At the r²SCAN-D4//ωB97X-D3(BJ) level, the gas-phase insertion Ti(N(CH3)2)2Cl2 + SiF2 → Ti(N(CH3)2)2(SiClF2)Cl (remark: the same calculation in ωB97M-V missed its lab check on activation energies; a lower saddle may exist) shows a ΔH‡(298 K) relative to separated reactants on the singlet surface of -35.5 kJ/mol.
At the PBE0-D3(BJ)/SMD//B3LYP-D4 level, the aqueous oxidation of the Si-Si bond of SiH-Si under the dimer of a nine-atom cage cut from Si(100) and capped with H (a cluster model of silicon) by peracetic acid (3 further explicit waters, etchant at 1 mol/L, multistep oxidation) (remark: this method missed its lab check) shows a maximum Gibbs energy rise from the reactants or any minimum to a later transition state at 25 °C of 95.4 kJ/mol and a lg(k/s⁻¹) per bond from Eyring theory at 25 °C and c(etchant) = 1 mol/L of -3.9.
According to rev-vdW-DF2//r²SCAN+rVV10, the ligand transfer F* + AlCl(CH3)2 → CH3* + AlFCl(CH3), which hands CH3 to a top Al atom (originally bonded to 3 O and 3 F; already with 1 CH3 in place of as many F) on F-terminated α-Al2O3(0001) (15.3 F/nm²) (1.37 nm² cell) (remark: not checked against measurements; a surface atom is also pulled from its site; other bonds change too; the product has a lower form) has a ΔE_r from isolated reactants to desorbed products of 1.46 eV and an energy to desorb the gaseous product of 1.18 eV.
According to DFT (r2SCAN), the Si-Cl pair (Si on Mo's site and Cl on Mo's site) in Mo (Im-3m) (108-site supercell, 4.79 Å apart, on lattice sites 4.46 Å apart, sharing no host neighbours) (remark: this method missed its lab check on indium's pairs in Cu and Ag; may not be converged with the k-mesh) has a pair binding energy (positive when binding is favorable) of -0.002 eV.
At the transition-state theory with Eckart tunneling on PBE0-D3(BJ)//ωB97X-D3(BJ) level, the gas-phase insertion WH2Cp2 + GeH2 → WH(GeH3)Cp2 (remark: the same calculation in ωB97M-V missed its lab check on rates; overstated, as the saddle lies below the reactants; may be far slower at low pressure) shows a log10 k_HPL at 100 °C (k in cm³/molecule/s) of -9.5, a log10 k_HPL at 200 °C (k in cm³/molecule/s) of -9.5, a log10 k_HPL at 300 °C (k in cm³/molecule/s) of -9.8 and a log10 k_HPL at 400 °C (k in cm³/molecule/s) of -10.2.
According to HISS, C on Si's site next to Ti on Si's site in β-Si3N4 (P63/m) (net spin 0 μB at charge -2 and 1 μB at charge -3, in a metastable form at charge -2) (remark: it has rearranged away from the named sites; such barriers missed their lab check, and real ones can be far lower) has a classical electron capture barrier at charge -2 from the configuration coordinate diagram of 0.49 eV and a Marcus barrier for electron capture in charge state -2 of 0.49 eV.
According to r²SCAN+rVV10//rev-vdW-DF2, N2O(ad) → N2(ad) + O(ad) on EtCp/Ir(111) (EtCp precoverage 1.9 × 10¹⁴ cm⁻²) (1.61 nm² cell) (remark: the same calculation in rev-vdW-DF2 missed its lab check on clean surfaces' barriers; no saddle was found on the path; the clean surface's cell may differ in width) has an E_max(covered) − E_max(clean) along the proposed path, each referenced to the gas of -0.35 eV.
At the DFT (PBEsol) level, diffusion of the interstitial O along the coincidence interface of NiAl(110) with O-terminated α-quartz SiO2(0001) (matched at 15:8 surface cells, rotated by 30°, SiO2 strained by 2.9% and 0.8%) (remark: the same calculation in r2SCAN missed its lab check; an idealized interface; some host atoms leave their sites in the lowest form) shows a migration barrier along [001] of 1.87 eV, a migration barrier along [1-10] of 1.87 eV, a migration barrier along the easiest direction, referenced to bulk of 1.71 eV and a migration barrier in the easiest direction minus the bulk's, plus the segregation energy of -1.23 eV.
According to PBEsol on HSE06 geometries, the oxygen-indium pair (O_i–In_Ga) in beta-Ga2O3 (charge -1, spin 1/2, on the Ga site with 6 O at a mean 2.00 Å, about C1 symmetry, nucleus: O with 3 Ga at 1.86 to 1.92 Å, 2.15 Å from the atom with the most spin) (remark: this charge is never the stable one) has an isotropic hyperfine parameter a for ¹⁷O of -47.6 MHz, an anisotropic ¹⁷O hyperfine coupling constant b (A∥ = a + 2b) of -32.9 MHz, a ¹⁷O quadrupole coupling constant of 3.39 MHz and an atomic spin population (Voronoi partitioning) of 0.196 electrons.
According to hybrid DFT (HSE06), S on O's site in HfZrO4 (Pc) (polar orthorhombic phase, Hf and Zr in alternate (001) planes, charge +1, spin 1/2, on the O site with 2 Hf and 1 Zr at a mean 2.11 Å, about C1 symmetry, nucleus: S with 2 Hf at 2.37 to 2.47 Å, 1 Zr at 2.50 Å and 2 O at 2.60 to 2.65 Å, part of the defect and with the most spin) (remark: this charge is never the stable one; the isotropic part lacks core polarization) has a smallest-magnitude principal value of the ³³S hyperfine tensor of -42.4 MHz, a ³³S principal hyperfine coupling constant of intermediate magnitude of -43.2 MHz and a ³³S principal hyperfine coupling constant of largest magnitude of 166 MHz.
According to r²SCAN ΔSCF on r²SCAN+rVV10 geometries, a surface Rh atom (bonded to 9 Rh, and to N of the adsorbate; 0.1 Å above the adsorbate-free surface's top heavy atom) beside the adsorbed product of the step NH3 → NH2* + H* (NH3 dissociates at a bond to H) on bare (111)-oriented rhodium surface (coverage 1.01 per nm²) (remark: the product may have lower forms) has an E_B(Rh 3d5/2) (E_F = 0, calibrated to one experimental line) of 307.23 eV, a Rh 3d5/2 binding energy shift relative to the substrate peak of 0.01 eV, a Rh 3d5/2 XPS shift due to initial-state effects, measured from the substrate's own peak of -0.14 eV and a final-state term of ΔE_B(Rh 3d5/2) relative to the substrate peak of 0.15 eV.
According to r²SCAN-D4//ωB97X-D3(BJ), the GaCl2⁺ + hmds + 2 e⁻ channel of gas-phase electron-impact ionization of GaCl2(hmds) (hmds: bis(trimethylsilyl)amido) (remark: not checked against measurements) has a thermodynamic threshold energy at 0 K of 11.97 eV.
At the rev-vdW-DF2 level, the band of the Ta-Cl stretch of Cl bonded to Hf and Ta (mixed with the Ta-Cl stretch of Cl bonded to Ta; one mode per cell) at the reacting site after the step O-H* + TaCl5 → O-TaCl4* + HCl on hydroxylated monoclinic HfO2(-111), with 2.3 terminal OH and 2.3 bridging OH per nm² (1.3 nm² cell) (remark: not checked against measurements; the product may have lower forms; less sure, as it couples to atoms that were held) shows an out-of-plane IR intensity per cell of 4.1 km/mol.
According to HSE06-D3(BJ)//r²SCAN+rVV10, the etch step (*N)(*O)2Si(NH2) + HF(g) + H2O(g) → (*N)(*O)SiF(NH2) + *OH + H2O(g) (HF breaking the Si-O back bond, with H2O as the proton's relay) on a-Si2N2O (1.7 NH2 nm⁻², 3.4 OH nm⁻², 3.4 NH nm⁻²) (at the Si that starts bonded to O at 1.63, O at 1.64, N at 1.71 and N at 1.72 Å, whose 1.63 Å bond breaks, 1.18 nm² cell) (remark: one patch of a glass that a learned potential made; one site of one small amorphous model; the surface is metastable, as it has a lower form) has a calculated thin-slab bandgap (before the etch step, surface states included) of 5.19 eV, a HOMO level of the slab before the etch step (E_vac = 0) of -6.25 eV and an E_LUMO (slab, before reaction, vs. vacuum) of -1.06 eV.
According to DFT (PBEsol), the band of the torsion of OH bonded to Si (mixed with the torsion of OH bonded to B; one mode per cell) at the reacting site before the step B-O-H* + HfCl4 → B-O-HfCl3* + HCl (earlier: BCl3 binds at O-H and loses Cl as HCl, then H2O replaces the grafted group's Cl with OH, releasing HCl (twice)) on α-cristobalite SiO2(101) surface with 4.9 single silanol groups per nm² (1.6 nm² cell) (remark: not checked against measurements; rough, from few k-points) has an IR intensity per cell summed over both in-plane directions of 73 km/mol.
According to HISS, a Ge dangling bond (backed by two Si and one Ge) with N in place of the Ge near the interface of SiO2 on relaxed Si0.5Ge0.5(001) (0.9 Å into the Si0.5Ge0.5 from interface 1) (remark: one site in one model; shallow levels aren't counted) has a q (E_VBM ≤ E_F ≤ E_CBM, Si0.5Ge0.5) of 0.00 e.
According to r²SCAN on HSE06 geometries, the tin-gold pair (SnSi–AuSi) in diamond cubic Si (charge 0, spin 1/2, about Cs symmetry, nucleus: Au with 3 Si at 2.36 to 2.40 Å and 1 Sn at 2.67 Å, part of the defect, 2.4 Å from the atom with the most spin) (remark: transition-metal guests' couplings missed their lab check; the orbital term is left out, and may be large) has a ¹⁹⁷Au isotropic hyperfine coupling constant of -31.6 MHz and a b(¹⁹⁷Au) (A_∥ = A_iso + 2b) of 18.3 MHz.
At the DFT (r2SCAN) level, Si on Ga's site with added H near the interface of Al2SiO5 on GaN(0001) (3.5 Å into the GaN from interface 1, the Ga face, (0001), of GaN against Al2SiO5) (remark: one site in one model; the passivant doesn't stay bonded at the defect; not checked against measurements) shows a binding energy of H relative to a free H atom (positive if bound), charge state +1 before and after binding of -0.63 eV, a hydrogen binding energy referenced to the free atom (Fermi energy at the GaN valence-band maximum, positive if favourable) of 2.23 eV and a BE w.r.t. free H atom (positive = bound, midgap E_F in GaN) of 1.05 eV.
According to optB88-vdW//rev-vdW-DF2, the reaction Zr(CH3O)(MeCp)2(CH3)* → Zr(MeCp)2(CH3)* + CH3O* on Al-terminated D023-ZrAl3(110) (remark: the same calculation in rev-vdW-DF2 missed its lab check; the barrier may be too low, as DFT didn't follow the whole path) has a barrier height from the adsorbed reactant to the transition state of 0.95 eV and a transition-state energy referenced to the vapour-phase reactant of -0.52 eV.
At the DD-PBE0 on HSE06 geometries level, an iridium-for-zinc substitution (IrZn) in zincite (ZnO) (charge 0, spin 3/2, about C3v symmetry, nucleus: O with 4 Zn at 1.96 to 1.98 Å, 4.94 Å from the atom with the most spin, mean of 3 alike) shows an isotropic hyperfine parameter a for ¹⁷O of -0.99 MHz, an anisotropic ¹⁷O hyperfine coupling constant b (A∥ = a + 2b) of -0.17 MHz, a ¹⁷O quadrupole coupling constant of 0.34 MHz and an atomic spin population (Voronoi partitioning) of 0.002 electrons.
At the RPBE + harmonic transition-state theory on rescaled rev-vdW-DF2 geometries and vibrations level, outward hopping of C at the Al termination of Al3Ti(110) (1.4 C atoms/nm², from its most stable site 2.15 to 5 Å deep to that up to 2.15 Å deep) (remark: not checked against measurements; a whole plane shifted sideways, so it may depend on the slab's size) shows a log₁₀ k (T = 200 °C, k in s⁻¹) of -5.8, a log₁₀ k (T = 300 °C, k in s⁻¹) of -2.5 and a log₁₀ k (T = 400 °C, k in s⁻¹) of -0.1.
According to harmonic transition-state theory on optB88-vdW//rev-vdW-DF2, HfH(NH2)Cl* → Hf(NH2)Cl* + H* on Hf/N-terminated HfN(100) (remark: the same calculation in rev-vdW-DF2 missed its lab check on barriers) has a log10(k_1/s⁻¹), forward step, T = 200 °C of 6.2, a log10(k_1/s⁻¹), forward step, T = 300 °C of 7.5, a log10(k_1/s⁻¹), forward step, T = 400 °C of 8.3 and a base-10 logarithm of the per-site reverse rate constant in s⁻¹ at 300 °C and unit coverages of 9.5.
At the HISS level, an O vacancy with added F near the interface of amorphous Al2O3 on SnO(001) (1.1 Å into the amorphous Al2O3 from interface 1) (remark: one site in one model; includes a wider rearrangement of the stack; not checked against measurements) shows a binding energy of F relative to a free F atom (positive if bound), charge state 0 before and after binding of 4.95 eV.
At the rev-vdW-DF2 level, an ordered monolayer of the thiol C6HF5S (R-SH → RS* + H*, R = pentafluorophenyl, H* on a surface anion) on bare GaN(10-10) (4.06 molecules per nm², 2 per cell) shows an average number of molecule–surface bonds of 1.5 per molecule and an average S–Ga bond length (molecule–surface) of 2.44 Å.
According to DFT (r2SCAN), the Σ3 (111)[1-10] symmetric tilt grain boundary in fluorite CoSi2 (pulled along its normal at 0 K with the lateral lattice held, 30-site bicrystal 3.8 Å across at its narrowest with boundaries 15 Å apart, 450 eV cutoff, strain counted from the clean bicrystal's length) (remark: a lower structure of the boundary may exist; the cell has a further fault beside this boundary) has a distance between the Co-Si neighbours that the load stretches most (at the highest stress) of 3.12 Å, a largest free-volume sphere radius at peak stress, measured to the nearest nucleus of 2.3 Å and a maximum sideways shift between adjacent atoms at the stress peak of 0.0 Å.
At the PW6B95-D3(BJ)//ωB97X-D3(BJ) level, the gas-phase silylation NiCp(NO) + SiH4 → Ni(SiH3)(NO) + CpH (remark: not checked against measurements; the saddle lies below the separated products; spin-contaminated) shows a ΔH‡(298 K) relative to separated reactants on the singlet surface of 161.8 kJ/mol.
According to hybrid DFT (HSE06), Nb on Mo's site beside O on Se's site in free-standing monolayer 2H-MoSe2 (remark: not checked against measurements) has an association energy (neutral pair from neutral constituents, isolated defects minus complex) of 0.38 eV.
At the HISS level, the vacancy-aluminum pair (VGa–AlGa) in InGaZnO4 (P2/m, No. 10) (with its cations ordered, net spin 1 μB at charge 0 and 0 μB at charge -1) (remark: one charge is never the lowest (negative U); such values missed their lab check) shows an E(q = 0, R_eq of q = -1) − E(q = 0, R_eq of q = 0) of 1.60 eV, a Huang–Rhys factor on the q = 0 potential energy surface, starting from the q = -1 structure of 48, an effective harmonic phonon energy of the q = 0 potential energy curve in the 0/-1 configuration coordinate diagram of 30 meV, an E(q = -1, R_eq of q = 0) − E(q = -1, R_eq of q = -1) of 1.69 eV, a Huang–Rhys factor on the q = -1 potential energy surface, starting from the q = 0 structure of 50 and an effective harmonic phonon energy of the q = -1 potential energy curve in the 0/-1 configuration coordinate diagram of 31 meV.
At the RPBE//rev-vdW-DF2 level, the reaction Ni(EtCp)2* → Ni(cyclo[C(CHCH3)CHCHCHCH])(EtCp)* + H* on Al/Ni-terminated NiAl(110) precovered with 11.0 H per nm² (1.64 nm² cell) (remark: the reactant is unbound in this method, so this means little) shows a barrier height from the adsorbed reactant to the transition state of 1.43 eV.
At the LDA on r²SCAN+rVV10 geometries level, a ferroelectric orthorhombic (Pca2_1) HfO2 (001) film sandwiched between short-circuited VO2-terminated SrVO3(001) electrodes (8 cation planes thick, cubic perovskite SrVO3 strained to fit the film, abrupt single-domain model, polarization counted from cubic fluorite) (remark: the same calculation in HSE06 missed its lab check; the electrode is strained by up to 7.2%; an electrode reconstructed; sensitive to spin) shows an electron barrier Φ_e at the interface with negative bound polarization charge of 2.04 eV, an n-type Schottky barrier with polarisation pointing towards the interface of 2.85 eV, a hole barrier height for polarization directed away from the interface of 2.29 eV and a hole Schottky barrier height with polarization pointing toward the interface of 1.49 eV.
At the DFT (LDA) level, polar orthorhombic (Pca21) ZrO2 with Be on 3.12% of the cation sites and compensating vacancies on 1.56% of the O sites ((111) film at +2% biaxial strain, one quasi-random Zr31BeO63 cell, uniform polarization reversal with oxygen crossing the cation planes, through Pbcm) (remark: the same calculation in r2SCAN+rVV10 missed its lab check; real films switch at far lower fields) shows a homogeneous-switching coercive field from the path's steepest slope, forward of 16.6 MV/cm and an E_c (intrinsic, max. path slope, backward) of 16.7 MV/cm.
According to transition-state theory on rev-vdW-DF2 on r²SCAN+rVV10 geometries, a single N atom with free-standing graphene containing a 21.8° tilt boundary of 5- and 7-membered rings (remark: not checked against measurements; bonds of the sheet break open; only between two bound sites, not for getting free; leaving the opening costs more; rough, by a factor of ten or more; no tunnelling) has a log10 of the rate constant in s⁻¹ for crossing the barrier through the sheet from the landing site at 25 °C of -5.5 and a log10 of the rate constant in s⁻¹ for crossing the barrier through the sheet from the landing site at 400 °C of 4.8.